DFT results

We ran r2SCAN on F impurity at the Σ5 (310)[001] symmetric tilt grain boundary in face-centered cubic Al (one solute atom per 1.01 nm²) (remark: not checked against measurements) and found that its free-surface segregation energy from its most stable form, off the lattice sites beside an empty Al site, in bulk Al (negative if bound) (solute left where the cleavage finds it) is -1.88 eV.